## HBr phase III (Cmc21), +2.4% biaxial strain in the (001) plane, other dimensions held
r2SCAN+D3(BJ) results
hole mass (harmonic mean over directions): 1.343 m_e
energy relative to the unstrained cell: 0.668 meV/atom
mean in-plane stress, positive in tension: 0.286 GPa

## monoclinic Ge$_{3}$C$_{4}$ (#12)
r²SCAN results
hole mass (harmonic mean over directions): 0.294 m_e

## triclinic C$_{14}$H$_{12}$Cl$_{6}$Si$_{2}$ (#2), (001) plane strained biaxially by +0.5%
HSE06+D3 results
remark: doubtful
hole mass (harmonic mean over directions): 4.770 m_e

## monoclinic C$_{2}$H$_{4}$N$_{2}$S$_{2}$ (#14)
HSE06+D3 results
remark: doubtful
hole mass (harmonic mean over directions): 1.766 m_e

## orthorhombic Zn$_{3}$P$_{2}$O$_{8}$ (#64)
r²SCAN results
hole mass (harmonic mean over directions): 2.589 m_e

## Zn₃SSeTe (Imm2, orthorhombic), -3% strain applied along the [010] axis
r²SCAN results
remark: doubtful
hole mass (harmonic mean over directions): 0.290 m_e

## tetragonal Rb$_{2}$GeClBr$_{5}$ (#107), (001)-plane biaxial strain: +2.4%, cell clamped out of plane
MGGAC results
remark: doubtful
hole mass (harmonic mean over directions): 1.610 m_e

## tetragonal MnS (#119)
LDA (VWN) results
hole mass (harmonic mean over directions): 1.052 m_e
largest spin moment on one atom: 3.948 μB
measured: MnS (α, Fm-3m): ordered moment = 5 μB (for Mn, low temperature, neutron diffraction)

## CsLiO8BrCl (R3m)
r²SCAN results
remark: doubtful
hole mass (harmonic mean over directions): 4.726 m_e

## trigonal Ge$_{2}$In$_{2}$S$_{5}$ (#164)
r²SCAN results
hole mass (harmonic mean over directions): 0.638 m_e

## rhombohedral TaCsH$_{6}$ (#148)
r²SCAN results
remark: doubtful
hole mass (harmonic mean over directions): 1.490 m_e

## In2Al3AsP4 (R3m), +1.6% biaxial strain in the (0001) plane
GGA-PBEsol results
hole mass (harmonic mean over directions): 0.247 m_e
energy relative to the unstrained cell: 5.564 meV/atom
mean in-plane stress, positive in tension: 2.393 GPa